Task: estimate the r²SCAN result for the complex formed by H at an interstitial site and a Ti dopant on an Al site in 2H-AlN (charge 0, Cs symmetry, local vibrational mode: the highest of 3, mainly a stretch of Ti-H).
Answer: mode kinetic energy fraction on the defect H 0.98 and angle between the c axis and the displacement of the defect H atom 74 °

Q: What does r²SCAN give for the complex formed by a Mg dopant on a Si site and a C dopant on a Si site in beta-Si₃N₄ (charge -1, C1 symmetry, local vibrational mode: the 3rd highest of 3 found about its light atoms, mostly of atoms other than the defect's C, in a phonon gap) (remark: further local modes may be missing; may lie within the host's longitudinal optical band)?
A: The fractional contribution to the kinetic energy of the mode from one nitrogen atom located 1.32 Å from the defect carbon is 0.33, the fractional contribution to the kinetic energy of the mode from one nitrogen atom located 1.40 Å from the defect carbon is 0.21, the modal KE fraction (nearby Si, higher value of 2) is 0.15, the fractional contribution of a nearby silicon atom to the kinetic energy of the mode (lesser of 2 such contributions) is 0.10, the mode kinetic energy fraction on the defect C is 0.07 and the fraction of the mode's kinetic energy on a nearby N atom is 0.02.

Task: estimate the r²SCAN result for the complex formed by a N interstitial and an Al dopant on a Ga site in α-GaN (charge -1, C1 symmetry, local vibrational mode: the 7th highest of 8, in a phonon gap).
Answer: proportion of the vibrational mode's kinetic energy carried by an N neighbour 1.93 Å away from the Al of the defect (lesser share of 2 such neighbours) 0.03 and angle between the c axis and the displacement of the defect Al atom 63 °

Q: What does r²SCAN give for the complex formed by Li at an interstitial site and a C dopant on an O site in α-quartz SiO₂ (charge 0, C1 symmetry, local vibrational mode: the 2nd highest of 2 found about its light atoms, in a phonon gap) (remark: further local modes may be missing; may lie within the host's longitudinal optical band)?
A: The mode kinetic energy fraction on the defect C is 0.68, the squared amplitude of the normalized mass-weighted eigenvector on a Si atom 1.82 Å from the defect C is 0.08, the squared amplitude of the normalized mass-weighted eigenvector on a Si atom 1.86 Å from the defect C is 0.08, the squared amplitude of the normalized mass-weighted eigenvector on a Si atom 1.83 Å from the defect C is 0.07 and the angle between the c axis and the displacement of the defect C atom is 51 °.

Task: estimate the r²SCAN result for the complex formed by H at an interstitial site and a N dopant on an O site in ferroelectric orthorhombic HfO₂ (charge 0, at a 3-fold site of O, C1 symmetry, local vibrational mode: the 2nd highest of 3, a bend or wag of H across its bond to N).
Answer: mode kinetic energy fraction on the defect H 0.87 and mode kinetic energy fraction on the defect N 0.10

Task: estimate the r²SCAN result for a vacancy of Si next to interstitial H in 4H-SiC in P63mc (4H polytype, charge -1, C3v symmetry, local vibrational mode: the highest of 3, mainly a stretch of C-H) (remark: the ground state's spin is unsure).
Answer: mode kinetic energy fraction on the defect H 0.93, squared amplitude of the normalized mass-weighted eigenvector on a C atom 1.10 Å from the defect H 0.07 and angle between the c axis and the displacement of the defect H atom 0 °

Q: What does r²SCAN give for the complex formed by F at an interstitial site and a Zn substitutional in diamond cubic Si in Fd3̄m, #227 (charge -1, C1 symmetry, local vibrational mode: the only one, mainly a stretch of Si-F)?
A: The mode kinetic energy fraction on the defect F is 0.65, the squared amplitude of the normalized mass-weighted eigenvector on a Si atom 1.63 Å from the defect F is 0.34 and the angle of the mode eigenvector to a ⟨111⟩ axis at the defect's fluorine atom is 6 °.

Q: What does r²SCAN give for the complex formed by a vacant O site and antisite N on the O sublattice in sinoite (Si₂N₂O) (charge +1, Cs symmetry, local vibrational mode: the 2nd highest of 2, in a phonon gap) (remark: the structure may be metastable in r2SCAN; may lie within the host's longitudinal optical band)?
A: The fraction of the mode's kinetic energy on a Si atom 1.61 Å from the defect's N atom (larger fraction of 2 such atoms) is 0.29, the lesser of the fractional contributions to the mode kinetic energy from the 2 Si neighbours 1.61 Å away from the N of the defect is 0.29 and the mode kinetic energy fraction on the defect N is 0.12.